DFT results

monoclinic ZrPt₂NiGe₄ in Pm | PBEsol | shortest Pt–X distance (X in the first shell): 2.511 Å | d_max from Pt to its first coordination shell: 3.049 Å
CoPtGeSi in P21 | PBE | shortest Pt–X distance (X in the first shell): 2.383 Å | d_max from Pt to its first coordination shell: 2.955 Å
monoclinic Pt₄SiGe₃ in Pm | r2SCAN | shortest Pt–X distance (X in the first shell): 2.396 Å | d_max from Pt to its first coordination shell: 3.063 Å
monoclinic Ta₂Pt₂SSe₇ in Pm | PBE+D3(BJ) | shortest Pt–X distance (X in the first shell): 2.395 Å | d_max from Pt to its first coordination shell: 3.025 Å